First-principles data

compound & case & functional & remark & isotropic hyperfine coupling constant of ⁶⁷Zn [MHz] & ⁶⁷Zn anisotropic hyperfine constant b (A∥ = a + 2b) [MHz] \\
\hline
wurtzite zinc(II) oxide & substitutional Pd impurity at the Zn site (Pd(Zn)), charge +2, spin 1, about C3v symmetry, nucleus: Zn with 4 O at 1.92 to 2.06 Å, 3.02 Å from the atom with the most spin, mean of 3 alike & PBEsol on HSE06 geometries & the isotropic part lacks core polarization & -2.91 & 0.04 \\
w-aluminum nitride & substitutional Zn impurity at the Al site complexed with a substitutional Zn impurity at the Al site (Zn(Al)–Zn(Al)), charge +1, spin 3/2, about Cs symmetry, nucleus: Zn with 4 N at 1.93 to 2.17 Å, part of the defect, 2.17 Å from the atom with the most spin, mean of 2 alike & DD-PBE0 on HSE06 geometries & the isotropic part lacks core polarization & -36.4 & -2.00 \\